DFT results

The reaction C8H11O3Si* + H* → C8H12O3Si at a full inhibitor layer of trimethoxy(phenyl)silane (bound by SiPh(OMe)3 + H* → SiC8H11O2* + CH4O; 2.1 per nm²) on amorphous SiO2 surface with an OH density of 4.1 nm⁻² (1.45 nm² cell) was studied in r2SCAN+rVV10 (remark: this method missed its lab check on layers' densities and losses; one patch of a glass that a learned potential made; the reference surface relaxed to a lower form; the slab has a lower form), where its kinetic barrier equals 1.75 eV, its ΔE_rxn to the adsorbed products equals 1.74 eV, its energy of reaction to the separated products equals 2.90 eV and its desorption energy of the gaseous by-product equals 1.17 eV.